First-principles data

Compound	Space group	Case	Method	Remark	Result
amorphous In-Ga-Zn oxide (In:Ga:Zn = 2:1:2)	-	O atom (bonded to 2 In and 1 Zn; to 3 In and 1 Zn without the defect; 2.40 Å from the defect) at an O vacancy holding one H (charge -1; as H on metal; the missing O was bonded to 3 In and 1 Ga; nearest metals Ga at 1.6 Å, In at 2.2 Å, In at 2.4 Å, In at 2.5 Å and Ga at 3.4 Å)	HSE06 on r²SCAN geometries	such values missed their lab check; a learned potential made the glass; it may ionize in a larger cell; metals trap two of the electrons, and in HSE06 such forms are almost never as stable as charge +1; includes a lasting rearrangement of the glass	¹⁷O quadrupole coupling C_Q (eQV_zz/h) 5.31 MHz
amorphous InGaZnO₄ quenched at 3 K/ps	-	Ga atom (bonded to 5 O; 3.63 Å from the defect) at interstitial H (charge +1; as a hydroxyl; nearest metals Ga at 2.3 Å, In at 2.5 Å, In at 2.8 Å, In at 3.1 Å and Zn at 3.2 Å)	HSE06 on r²SCAN geometries	such values missed their lab check; a learned potential made the glass	⁷¹Ga quadrupole coupling C_Q (eQV_zz/h) -12.9 MHz
gas-phase dissociative electron attachment e⁻ + TeMe(SH) → TeMe⁻ + SH	-	-	B2GP-PLYP-D3(BJ)//ωB97X-D3(BJ)	not checked against measurements	0 K thermochemical threshold energy 0.56 eV
gaseous IrCl3	-	-	PBE0-D3(BJ)	-	magnitude of the dipole moment 0.98 D; ε_HOMO -7.67 eV; calculated HOMO-LUMO separation 3.01 eV; ZPVE 9.3 kJ mol⁻¹; S°(298 K) 354 J/(mol K); harmonic wavenumber of the most intense infrared absorption 418 cm⁻¹
(0001) face of ruthenium with 0.25 monolayer of atomic oxygen in a (2×2) superstructure on threefold hcp sites	-	reaction H2S → SH* + H* (dissociative adsorption), 1.01 nm² cell	RPBE//r²SCAN+rVV10	not checked against measurements	adsorption energy before reaction (negative if bound) -0.58 eV; reaction energy relative to the separated reactants -0.25 eV; reaction energy at the most stable site found, from separated reactants to product -1.08 eV
α-alumina	-	sulfur-on-oxygen substitution (S_O), net spin 0 μB at charge +2 and 1 μB at charge +1	r²SCAN	one charge is never the lowest (negative U)	generalized coordinate change ΔQ, charge states +2/+1 3.88 amu^½ Å; max. atomic displacement, +2/+1 0.62 Å
single adsorbed Rh atom on Rh(111) surface-alloyed with Ge to 25% of the top layer	-	-	transition-state theory on RPBE with PBEsol's prefactor	not checked against measurements; the added element's arrangement is assumed; the prefactor is assumed, and may be tenfold off	per-path rate constant for adatom exchange with a surface atom at 25 °C 8.2e-05 s⁻¹; per-path rate constant for adatom exchange with a surface atom at 100 °C 0.18 s⁻¹; per-path rate constant for adatom exchange with a surface atom at 250 °C 1100 s⁻¹; per-path rate constant for adatom exchange with a surface atom at 400 °C 140000 s⁻¹
columnar-ordered In-substituted wurtzite AlN (In on 8.33% of cation sites, filled columns parallel to the c axis)	-	stress-free, Al44In4N48 cell	r²SCAN+rVV10	-	ECN of Al 4.0; d_mean(Al), bond length 1.894 Å; ECN of In 4.0; d_mean(In), bond length 2.122 Å; ECN of N 3.9; d_mean(N), bond length 1.901 Å
4H-silicon carbide	-	oxygen-arsenic pair (Oᵢ–As_Si), 4H polytype, charge +1, on the Si site with 4 C at 1.88 to 1.89 Å and the C site with 4 Si at 1.88 to 1.90 Å, atom: C with 1 O at 1.38 Å, 2 Si at 1.85 to 1.89 Å and 1 As at 1.89 Å, 1.4 Å from the defect	HSE06 ΔSCF on r²SCAN geometries	such values missed their lab check	C 1s XPS chemical shift vs. the equivalent site in the defect-free crystal 2.21 eV; C 1s core-level shift with respect to the site-averaged pristine bulk value 2.18 eV
SiCl₃OH* → SiCl₂OH* + Cl* step on ruthenium/silicon-terminated CsCl-type RuSi(110)	-	-	harmonic transition-state theory on rev-vdW-DF2	this method missed its lab check on barriers	log10(kf/s⁻¹) at 200 °C 3.9; log10(kf/s⁻¹) at 300 °C 5.3; log10(kf/s⁻¹) at 400 °C 6.3; log10 of the site-normalized backward rate constant in s⁻¹ at unit coverages, 300 °C -2.4; log10 of the reaction probability per incident gas molecule at 300 °C -7.3
vacancy V_Se in free-standing ML 2H-WSe₂ (2% tensile biaxial strain)	-	-	rev-vdW-DF2	-	stable charge state at midgap Fermi level 0.00 e
amorphous indium gallium zinc oxide with an atomic ratio of In:Ga:Zn = 10:1:1	-	O atom (bonded to 3 In and 1 Ga; to 2 In and 1 Ga without the defect; 2.49 Å from the defect) at interstitial H (charge -1; as H on metal; nearest metals Zn at 1.8 Å, In at 2.0 Å, In at 2.1 Å, Zn at 3.2 Å and In at 3.3 Å)	r²SCAN	such values missed their lab check; a learned potential made the glass; usually not the lowest form at this charge	¹⁷O quadrupole coupling C_Q (eQV_zz/h) 2.13 MHz; asymmetry ηQ of the quadrupole coupling tensor 0.20
beta-silicon nitride	-	carbon-boron pair (C_Si–B_Si), charge 0, spin 1/2, about C1 symmetry, nucleus: N with 3 Si at 1.74 to 1.75 Å, 2.76 Å from the atom with the most spin	HSE	-	¹⁴N isotropic hyperfine coupling constant 6.54 MHz; b(¹⁴N) in A∥ = a + 2b 3.93 MHz; e²Qq/h (¹⁴N) -1.93 MHz; asymmetry of the EFG tensor 0.19; N↑ − N↓ in the atom's Voronoi cell 0.067 electrons; local s-channel spin population (PAW-sphere projection) 0.003 electrons
ZrO₂ (polar orthorhombic Pca2₁) doped with Ba on 3.12% of the cation sublattice and charge-balanced by vacancies on 1.56% of O sites	-	clamped to the polar phase's (001) plane at -1% biaxial strain, in its own lowest orientation, one quasi-random Zr31BaO63 cell	DFT-LDA	not checked against measurements	energy referenced to the polar Pca21 film 0.0 meV per formula unit
V_O in a-In-Ga-Zn-O (In:Ga:Zn = 1:2:1)	-	171-atom sample no. 5	DD-PBE0 + transition-state theory with r²SCAN prefactors	a learned potential made the glass; not checked against measurements; corrected for the glass's own relaxation	log10 D_eff [cm²/s] (T = 100 °C, EF = CBM, trapping at q = 0) -41.8; log10 D_eff [cm²/s] (T = 200 °C, EF = CBM, trapping at q = 0) -33.0; log10 D_eff [cm²/s] (T = 300 °C, EF = CBM, trapping at q = 0) -27.3; log10 D_eff [cm²/s] (T = 400 °C, EF = CBM, trapping at q = 0) -23.3
diamond cubic silicon	-	interstitial tantalum (Taᵢ), in the lowest form on its migration path	r²SCAN	this method missed its lab check	lowest principal value of the force dipole tensor at defect charge q = 0 (positive when it dilates the crystal) 3.4 eV; intermediate principal elastic dipole component, charge 0 (sign convention: positive = expansive) 3.4 eV; P1 in the 0 charge state (elastic dipole principal values ordered P1 ≥ P2 ≥ P3, positive for dilatation of the crystal) 4.6 eV
nickel monoaluminide	Pm3̄m	interstitial oxygen (Oᵢ), under 1 bar each of H2O and H2, if no compound forms	r²SCAN+rVV10 on rescaled r²SCAN geometries	not checked against measurements	log10 of the equilibrium concentration of dissolved O in atoms per host atom at 100 °C -23.5; log10 of the equilibrium concentration of dissolved O in atoms per host atom at 400 °C -13.3; log10 of the equilibrium concentration of dissolved O in atoms per host atom at 800 °C -8.4
the reaction TiI4* → TiI3* + I* on Si-terminated C54-TiSi2(111) precovered with 10.3 Cl per nm²	-	1.36 nm² cell	r²SCAN+rVV10//rev-vdW-DF2	the same calculation in rev-vdW-DF2 missed its lab check on clean surfaces' barriers; the surface itself rearranges; the layer rearranges into a lower form than its reference; it may split as it lands; the layer has a lower arrangement that the search missed; counts from the reactant's rearranged layer; the top may be too high, as its layer is in a higher form than the reactant's; may include a further rebuilding of the surface	activation energy from the adsorbed reactant 1.48 eV
α-quartz silica	P3₂21	carbon-on-silicon substitution (C_Si), charge +1, spin 1/2, about C1 symmetry, nucleus: Si with 4 O at 1.61 to 1.62 Å, 4.15 Å from the atom with the most spin	PBEsol on HSE06 geometries	-	N↑ − N↓ in the atom's Voronoi cell 0.000 electrons
Al(CH3)F adsorbed on Al-terminated Al3Ti(110)	-	-	optB88-vdW//rev-vdW-DF2	the same calculation in rev-vdW-DF2 missed its lab check	energy of formation from Al(s), CH₄(g), HF(g) and H₂(g) -2.11 eV
Pt	Fm-3m	B trapped at a vacancy, B next to 5 Pt, including the vacancy's formation, B taken from α-rhombohedral B	PBEsol on rescaled r²SCAN geometries	not checked against measurements; run without spin, though r2SCAN would give the crystal moments	E_sol (no ZPE) 0.39 eV
gaseous Sc(acnac)3	-	acnac: 4-methylamino-3-penten-2-onato	PBE0-D3(BJ)	-	magnitude of the dipole moment 2.04 D; ε_HOMO -5.68 eV; calculated HOMO-LUMO separation 4.77 eV; ZPVE 1208.8 kJ mol⁻¹; S°(298 K) 790 J/(mol K); harmonic wavenumber of the most intense infrared absorption 1576 cm⁻¹
Pca2_1 HfO₂:W with 6.25% W and 3.12% charge-compensating vacancies, both on the cation sublattice	-	stress-free, one quasi-random Hf29W2O64 cell	r²SCAN+rVV10	not checked against measurements	Hill-averaged bulk modulus 197 GPa; polycrystalline shear modulus in the Hill approximation 109 GPa
TiRe	Pm-3m	-	RPBE	not checked against measurements	resistivity–mean free path product, constant-λ approximation 6.41 ×10⁻¹⁶ Ω m²
Nb-substituted In₂O₃ (Ia-3, 6.25% of the In sublattice, dopant concentration 1.9×10²¹ cm⁻³)	-	periodic array of neutral dopants, site beside 6 O, at the undoped r2SCAN lattice, site symmetry 2, no spin-orbit coupling	HSE06 on r²SCAN geometries	not checked against measurements; another form is close in energy, and other methods may prefer it	mean energy of the third-lowest majority-spin Nb d level in the conduction band (above the valence band edge) 5.93 eV; bottom of the third-lowest majority-spin Nb d level in the conduction band (above the valence band edge) 5.88 eV; top of the third-lowest majority-spin Nb d level in the conduction band (above the valence band edge) 5.96 eV; filling of the third-lowest majority-spin Nb d level in the conduction band 0.0 %; share on Nb of the third-lowest majority-spin Nb d level in the conduction band 51 %
gaseous GaH2(OMe)	-	name: dihydrido(methoxo)gallium	B2GP-PLYP-D3(BJ)//ωB97X-D3(BJ)	not checked against measurements	IE_v 10.31 eV; adiabatic ionization energy (AIE) 9.47 eV; adiabatic electron affinity Eea 0.17 eV; anion vertical electron detachment energy (VEDE) 1.05 eV
Zn and Ti co-doped wurtzite AlN (16.7% and 16.7% of cation sites, respectively)	-	(0001) film at +1% biaxial strain, one quasi-random Al32Zn8Ti8N48 cell	r²SCAN	not checked against measurements	longitudinal acoustic velocity along c (open circuit) 8.86 km s⁻¹
the aqueous cleavage of the Si-O bond of SiH(OH)2-OSiH3 (a cluster model of hydrogen silsesquioxane) by water (helped by H3PO4)	-	3 further explicit waters, etchant at 1 mol/L, associative path	PBE0-D3(BJ)/SMD//B3LYP-D4	this method missed its lab check; the change with temperature is unreliable	log₁₀(k_TST/s⁻¹) per bond (80 °C, [etchant] = 1 M) 0.0; log₁₀(k_TST/s⁻¹) per bond (160 °C, [etchant] = 1 M) 0.3
perovskite-type SrTiO₃ in which barium replaces 4 of the strontium atoms in 8 formula units	-	one quasi-random cell, (001) film clamped to the lattice of SrVO3, space group P42mc, pseudocubic axes a ≤ b	GGA-PBEsol	the same calculation in r2SCAN+rVV10 missed its lab check; for one orientation of the dopants; the cell is polar, so this may be a frozen ferroelectric's response; r2SCAN+rVV10 missed a lab check of how strain shifts anatase's soft mode; omits the quantum motion that keeps real SrTiO3 non-polar	soft-mode frequency ωs in the a direction 174 cm⁻¹; b-axis soft-mode frequency 174 cm⁻¹; soft-mode frequency along the c axis 162 cm⁻¹; Δε_soft/ε_ion along a 0.11; soft-mode share of the b-axis lattice permittivity 0.11; proportion of the ionic dielectric response along c arising from the soft phonon 0.47
pair of neutral V and Ag atoms in vacuum	-	lowest electronic state found, head-on collision, by centre-of-mass energy	scalar-relativistic ωB97M-V	not checked against measurements	distance of closest approach r0 at E = 1000 eV 0.601 Å; distance of closest approach r0 at E = 3000 eV 0.417 Å
*SiICH₃ → *SiCH₃ + *I over Mo(110)	-	-	harmonic transition-state theory on r²SCAN+rVV10//rev-vdW-DF2	the same calculation in rev-vdW-DF2 missed its lab check on barriers; no saddle, as the path falls straight to the products; a reactant or product has no intact minimum	log10 of the site-normalized backward rate constant in s⁻¹ at unit coverages, 300 °C -0.9
CuAu-I AlGaAs₂	-	zinc-on-aluminum substitution (Zn_Al), an ordered alloy	HSE	not checked against measurements	most positive stable charge 0.00 e; minimum stable charge state -1 e